Calculated properties

When Bi1 Ni2 Y5 in #140 is calculated with r2SCAN+rVV10, the area fraction of {001} facets in the Wulff shape is 18 %.